* α-cristobalite SiO2(101) surface with 4.9 single silanol groups/nm², reaction O-Ti(C5H5)(NMe2)2* + NH3 → O-Ti(C5H5)(NH2)(NMe2)* + HNMe2 (co-reactant's ligand exchange; following O-H* + TiCp(NMe2)3 → O-Ti(C5H5)(NMe2)2* + HNMe2; the grafted Ti is bonded to one O of the surface), 1.63 nm² cell: HSE06-D3(BJ)//r2SCAN+rVV10 (remark: not checked against measurements) ΔE_ads of the pre-reaction complex (negative when bound) -0.75 eV, E(separated products) − E(separated reactants) 0.17 eV, reaction energy from separated reactants to separated products at the most favorable site found -0.11 eV, energy change on going from infinitely separated reactants to surface-bound products, before any desorb -0.03 eV, ΔE_des (gaseous product) 0.20 eV
* α-Al2O3 in R-3c, C on O's site, net spin 1 μB at charge +5 and 0 μB at charge +4, in a metastable form at charge +4: HSE (remark: it has rearranged away from the named sites; one charge is never the lowest (negative U); the same atoms are lower as another defect; an unsure charge correction; such energies were too low in their lab check) vertical emission energy for radiative capture of an electron by the defect in charge state +5 5.15 eV, vertical photoionisation energy for hole release from charge state +5 2.96 eV
* ferroelectric orthorhombic hafnium oxide, defect pair of an aluminum dopant on a hafnium site and a fluorine dopant on an oxygen site, charge -1, spin 1/2, on the O site with 3 Hf at a mean 2.10 Å, about C1 symmetry, nucleus: Hf with 7 O at 2.05 to 2.28 Å, 3.24 Å from the atom with the most spin: r2SCAN on HSE06 geometries (remark: this charge is never the stable one; the electron may be partly the host's own) spin density integrated over the atom's Voronoi cell 0.212 electrons
* interstitial H in amorphous In-Ga-Sn oxide (In:Ga:Sn = 4:1:1), 155-atom sample no. 2, Fermi level at the conduction band minimum, against ½H2: DD-PBE0 (remark: a learned potential made the glass; not checked against measurements; includes a lasting rearrangement of the glass) lowest formation energy over all sites for a hydroxyl next to two trapped electrons at charge -1 -0.75 eV
* solid Fe2(acac)3(hfac)2, molecular crystal, space group P-1, 2 formula units per primitive cell, an ordered model of a disordered crystal: r2SCAN-D4//rev-vdW-DF2 (remark: the same calculation in rev-vdW-DF2 missed its lab check on differences between like compounds) electronic energy change on sublimation (no vibrational terms) 155.7 kJ/mol, sublimation enthalpy at 298 K, estimated as the static lattice energy magnitude minus 2RT 150.8 kJ/mol, dispersion component (D4) of the static energy of sublimation 102.2 kJ/mol
* wurtzite aluminum nitride, nickel dopant on an aluminum site, charge +1, spin 1, about C3v symmetry, nucleus: Ni with 4 N at 1.89 to 1.93 Å, part of the defect and with the most spin: PBEsol on HSE06 geometries (remark: not checked against measurements; may be spin-contaminated) nuclear quadrupole coupling constant e²qQ/h of ⁶¹Ni 34.6 MHz
* Si(100)-(2×1), with one H on each dimer atom, reaction Si-H* + Mg(EtCp)2 → Si-Mg(EtCp)* + EtCpH (ligand exchange on a hydrogen-ended surface), 1.18 nm² cell: r2SCAN+rVV10 (remark: its k-points omit Γ, so the gap may be too wide) highest occupied level of the slab relative to the vacuum level before the reaction -5.26 eV, position of the initial slab's lowest empty electronic state relative to E_vac -3.56 eV, highest occupied level of the slab relative to the vacuum level after the reaction and removal of any gaseous product -4.89 eV
* OH-terminated monoclinic ZrO2(-111) (4.5 bridging OH nm⁻²), band of the Zr-O stretch of O bonded to Hf and Zr (mixed with the antisymmetric Zr-O stretch of O bonded to Hf and three Zr; the lower in wavenumber of 2 such; one mode per cell) at the reacting site after the step O-H* + O-HfCl3* → (O)2HfCl2* + HCl (earlier: HfCl4 binds at O-H and loses Cl as HCl), 1.3 nm² cell: rev-vdW-DF2 (remark: not checked against measurements; the product may have lower forms; less sure, as it couples to atoms that were held) surface-normal component of the infrared intensity per cell 8.4 km/mol
* model 4 of SiO2 on polar 4H-SiC surfaces, C atom (bonded to 1 H at 1.08 Å and 2 C at 1.27 to 1.52 Å; 1.1 Å from the defect's centre; 0.3 Å into the 4H-SiC from the interface at the Si face (0001) of 4H-SiC) at a regular C-C bond with added O (charge +2; 0.9 Å into the 4H-SiC from the interface at the Si face (0001) of 4H-SiC) in a stack: HSE06 ΔSCF (remark: atoms' shifts narrowly missed their lab check; one small model of the interface; atoms move off their sites; the passivant doesn't stay bonded at the defect; a bond of the stack has broken; the named bond stays whole, and another breaks) C 1s core-level shift (CLS) referenced to the same atom in the defect-free cell 2.20 eV
* Ti2CN in #141, vacancy-mediated chromium diffusion on the titanium sublattice, an ordered alloy: r²SCAN (remark: this method missed its lab check; diffusion in real samples may be far faster) activation energy of diffusion with equilibrium vacancies, referenced to bulk Ti 9.85 eV
* transition state in the aqueous oxidation of the Si-Ge bond of SiH-Ge at a corner of a ten-atom cage cut from silicon and capped with H, as on a (111) face, with Si elsewhere (a cluster model of SiGe) by peracetic acid, 3 further explicit waters, etchant at 1 mol/L, one-step oxidation; at this point: Si-O forms, Ge-O forms, Si-Ge breaks, O-O breaks and H transfer: ωB97M-V/SMD//B3LYP-D4 Wiberg bond index of the Si–Ge bond to the leaving group 0.73, IAO charge on the central Si atom 0.44 e, IAO charge q(Ge) of the leaving atom 0.06 e, Wiberg bond index of the forming Si–O bond 0.43
* rutile (titanium dioxide), ruthenium dopant on a titanium site, charge +1, spin 3/2, about D2h symmetry: HSE summed spin population Σρ(O) 0.88 electrons, summed spin population Σρ(Ru) 2.08 electrons, summed spin population Σρ(Ti) 0.04 electrons
* reaction ScCp2Cl(g) + 5/2 SiH3N(CH3)2(g) → ScSi(s) + 25/4 C2H4(g) + SiH3Cl(g) + 5/2 HCN(g) + 1/2 SiH4(g): CCSD(T) with measured sublimation enthalpies and rev-vdW-DF2's formation energy of the solid ΔrH(298 K) 7.17 eV